compound; space group; case; theory; remark; result
Hf4PtAg; P4/mmm, no. 123; -; r2SCAN+rVV10; -; V/N 20 Å³/atom
Y2Si3O3N4; P2_1, no. 4; -; DFT-r2SCAN; -; "elastic shear modulus 98 GPa; elastic modulus (E) 246 GPa"
calcium oxalate (CaC2O4); Pmna, no. 53; -; DFT-r2SCAN; -; V/N 16 Å³/atom
Ti6Nb17MoO36; P1, no. 1; -; r2SCAN+U; -; "volumetric mass density 5.37 g cm⁻³; signed distance to the hull of all other phases (positive above) 21 meV/atom"
Cs24Cr7O25(SO3); P1, no. 1; -; DFT-HSE06; the magnetic order is undecided; "maximum local magnetic moment 1.49 μ_B; J_s 0.02 T; FM stabilisation energy against the most favourable competing order -27 meV per magnetic atom"
Ag2MgSnTe4; I-42m, no. 121; -; r2SCAN+rVV10; -; "elastic shear modulus 12 GPa; elastic modulus (E) 33 GPa"
SmCoGa2; Cmmm; -; DFT-r2SCAN; -; formation energy -0.5 eV atom⁻¹
Sc5HfN4; C2/m, no. 12; (100) slab; DFT-r2SCAN; -; H adsorption energy (r2SCAN) -0.851 eV
SrCa3O4; Pm-3m, no. 221; F in an interstitial position; r2SCAN, against HSE06's band edges; -; "defect donor level below the conduction band edge 3.25 eV; acceptor CTL w.r.t. VBM 1.78 eV; ionisation energy of the defect's deepest level with respect to the closer band edge 1.78 eV"
Y10Sn4C3; I4/mmm, no. 139; -; DFT-r2SCAN; -; V/N 24 Å³/atom
Hf3AlB8; P6/mmm, no. 191; -; r2SCAN, for its lowest face; -; "surface formation energy per unit area 1.36 J/m²; Φ 4.68 eV"
NH4PbI3; Pnma, no. 62; -; r2SCAN+rVV10; -; magnetic moment 0.0 μB per atom
W2Ni3Si; P6_3/mmc, no. 194; (11-22) slab; DFT-r2SCAN; -; work function Φ 4.6 eV
ZrTiZn2; P4/mmm, no. 123; (110) slab; DFT-r2SCAN; -; surface energy 1.9 J/m²
DyScSb; P4/nmm, no. 129; -; DFT-r2SCAN; "4f moments left out; the magnetic order is undecided"; "maximum local magnetic moment 0.29 μ_B; J_s 0.05 T; spin polarization ratio at the Fermi energy (absolute value) 24 %; FM stabilisation energy against the most favourable competing order 1 meV per magnetic atom"
Ta2NiSe4; P-3m1, no. 164; -; r2SCAN+rVV10; the magnetic order is undecided; "maximum local magnetic moment 0.93 μ_B; J_s 0.00 T; spin polarization ratio at the Fermi energy (absolute value) 0.00 %; FM stabilisation energy against the most favourable competing order 0.0 meV per magnetic atom"